According to optB88-vdW//rev-vdW-DF2, the dissociation of adsorbed AlH<sub>3</sub>(N(CH<sub>3</sub>)<sub>3</sub>) into adsorbed AlH<sub>3</sub> and adsorbed N(CH<sub>3</sub>)<sub>3</sub> on Pt(111) (remark: the same calculation in rev-vdW-DF2 missed its lab check; the path may rise further; it probably has a faster way to split; only an estimate, as no saddle converged; further bonds break past the saddle) has an energy barrier for the surface reaction from the adsorbed initial state of 0.31 eV and a transition-state energy referenced to the vapour-phase reactant of -0.27 eV.

At the DFT (r2SCAN) level, Bi impurity in the Σ5 (001) twist GB of bcc Mo (area per solute atom of 0.99 nm²) (remark: not checked against measurements) shows a surface segregation energy from a substitutional site in bulk Mo, solute left at its as-cleaved site (negative if bound) of -3.70 eV.

According to rev-vdW-DF2//r²SCAN+rVV10, the reaction NH2* + H2O2 → OOH* + NH3 (surface group's replacement) on AlN(10-10), with one NH2 on each top Al and one H on each top N (0.93 nm² cell) (remark: not checked against measurements; other bonds change too) has a reaction energy from separated reactants to separated products of -0.78 eV and a ΔE<sub>rxn</sub> from separated reactants to products still adsorbed on the surface of -0.05 eV.

At the HSE06 ΔSCF on r²SCAN+rVV10 geometries level, an F atom (bonded to C, and to Hf of the surface) of intact adsorbed hexafluoroacetylacetone (enol) on bare monoclinic HfO2(001) (coverage 0.95 per nm²) (remark: its lab check passed, but had no case like this; the surface is metastable, as it has a lower form; at best metastable, as a reacted form is lower; a bond of the surface opens) shows a BE(F 1s) relative to E<sub>vac</sub> of the surface prior to adsorption (single-line experimental calibration) of 693.94 eV.

At the hybrid DFT (HSE06) level, Se on Si's site next to interstitial H in diamond cubic Si (space group Fd-3m) (charge 0, spin 1/2, about C3v symmetry, nucleus: Si with 1 H at 1.53 Å and 3 Si at 2.33 Å, 4.59 Å from the atom with the most spin) (remark: the cell is far too small for this state; the isotropic part lacks core polarization) shows a ²⁹Si principal hyperfine coupling constant (smallest in magnitude) of -32.2 MHz, an intermediate-magnitude principal value of the ²⁹Si hyperfine tensor of -32.2 MHz and a ²⁹Si A-tensor eigenvalue of greatest magnitude of -32.3 MHz.

At the PBEsol on HSE06 geometries level, Ge on Zr's site next to Si on Zr's site in monoclinic ZrO2 (space group P21/c) (charge -1, spin 1/2, about C1 symmetry, nucleus: Ge with 3 O at 1.82 to 1.87 Å, part of the defect and with the most spin) (remark: this charge is never the stable one) shows a C<sub>Q</sub>(⁷³Ge) of 27.2 MHz and a site spin magnetisation (Voronoi-cell integration) of 0.422 electrons.

According to DFT (r2SCAN), the Ga<sub>Si</sub>–Al<sub>Si</sub> complex in low quartz (silicon dioxide) (most stable configuration of each charge state) (remark: not checked against measurements) has a relaxation volume (charge state -1, electron reservoir at the VBM) of 16.9 Å³ and a relaxation volume in charge state -1 with the Fermi level at the conduction band minimum of 2.0 Å³.

At the DFT (r2SCAN) level, an additional N atom in a-Ir<sub>45</sub>Ta<sub>55</sub> (in one cell, at the highest saddle of the easiest endless path, with nearby atoms Ta 1.93, Ir 1.97, Ta 2.16, Ta 2.22 Å away) (remark: a learned potential made the glass) shows a N Bader charge of -1.49 e, an approximate partial atomic volume of nitrogen of 7.0 Å³ and a Δr<sub>max</sub> over all host atoms (found for Ir) of 0.65 Å.

At the hybrid DFT (HSE06) level, the point defect Co<sub>Ti</sub> in lead zirconate titanate 50/50 (space group R3m) (remark: less sure for a partly filled d or f shell; the host's gap is unsure; this method missed its lab check) shows a transition level ε(1-/3+) measured from the VBM of 0.31 eV, a transition level ε(1-/3+) measured down from the CBM of 3.61 eV, a transition level ε(2-/1-) measured from the VBM of 1.38 eV and a transition level ε(2-/1-) measured down from the CBM of 2.54 eV.

According to r²SCAN on HSE06 geometries, Au on Ga's site in wurtzite GaN (space group P63mc) (charge +1, spin 3/2, about C3v symmetry, nucleus: Ga with 4 N at 1.94 to 1.96 Å, 3.23 Å from the atom with the most spin, mean of 3 alike) has a ⁶⁹Ga nuclear quadrupole coupling eQV_zz/h of 10.8 MHz and a site spin magnetisation (Voronoi-cell integration) of 0.002 electrons.

According to r²SCAN+rVV10 on rev-vdW-DF2 geometries, an ordered monolayer of the amine C4H11N (R-NH2 → RNH2*, R = butyl) on bare Nb(110) (5.21 molecules per nm², 2 per cell) (remark: not checked against measurements) has a monolayer formation energy per molecule from the uncoated substrate and the vapor (negative values favorable) of -1.14 eV and a work function of the unfunctionalized surface of 4.68 eV.

At the LAK on r²SCAN geometries level, wurtzite CdS (P63mc) with Ga on 2.78% of the Cd sites (5.5×10²⁰ cm⁻³) (periodic array of neutral dopants, at the undoped r2SCAN+rVV10 lattice, no spin-orbit coupling) (remark: not checked against measurements) shows a valence-band shift ΔE<sub>v</sub> relative to the undoped crystal, aligned at the host cores of -0.034 eV, an unfolded spectral weight of the valence band maximum of 93 %, a gallium character of the valence band edge of 0.1 %, a ΔE<sub>C</sub> on doping (host-core aligned) of -0.102 eV, a band-unfolding weight of the CBM state of 96 % and a Ga contribution to the conduction band minimum of 4.1 %.